{"compound": "LiNbO3-type InFeO3", "method": "DFT-HSE06", "magnetic moment [μB per atom]": 0.00}
{"compound": "arsenopyrite-type RuSbTe", "space_group": "P21/c", "method": "DFT-r2SCAN", "magnetic moment [μB per atom]": 0.00}
{"compound": "MnSr2O3F", "space_group": "P4/nmm", "method": "r2SCAN+U", "magnetic moment [μB per atom]": 0.00}
{"compound": "Mo2Cs3Br9", "space_group": "P-3m1", "method": "r2SCAN+U", "magnetic moment [μB per atom]": 0.00}
{"compound": "RhPtCa2O6", "space_group": "P21/m", "method": "DFT-r2SCAN", "remark": "the magnetic order is undecided", "magnetic moment [μB per atom]": 0.10}
{"compound": "Li4BN5", "space_group": "P4/mmm", "method": "r2SCAN+rVV10", "magnetic moment [μB per atom]": 0.00}
{"compound": "Al9Pd8Sr2", "space_group": "R-3m", "method": "DFT-PBE", "magnetic moment [μB per atom]": 0.00}
{"compound": "U3B2N2", "space_group": "P-6m2", "method": "DFT-r2SCAN", "remark": "the magnetic order is undecided", "magnetic moment [μB per atom]": 0.00}
{"compound": "YOBr", "space_group": "Cmcm", "method": "r2SCAN+D3", "magnetic moment [μB per atom]": 0.00}
{"compound": "Ca2PN3", "space_group": "Cmc21", "method": "DFT-r2SCAN", "magnetic moment [μB per atom]": 0.00}
{"compound": "Pd6CoMo", "space_group": "P63/mmc", "method": "DFT-r2SCAN", "magnetic moment [μB per atom]": 0.00}
{"compound": "BiKCs2Br6", "space_group": "P-3m1", "method": "r2SCAN+rVV10", "magnetic moment [μB per atom]": 0.00}
{"compound": "TaLa2RbO6", "space_group": "P-31m", "method": "DFT-HSE06", "magnetic moment [μB per atom]": 0.00}
{"compound": "CrSrBaF6", "space_group": "Pmmm", "method": "DFT-HSE06", "magnetic moment [μB per atom]": 0.00}
{"compound": "NiCeBa3O6", "space_group": "R-3c", "method": "DFT-r2SCAN", "magnetic moment [μB per atom]": 0.00}
{"compound": "Rb2FeO2", "space_group": "I4/mmm", "method": "DFT-r2SCAN", "remark": "the magnetic order is undecided", "magnetic moment [μB per atom]": 0.00}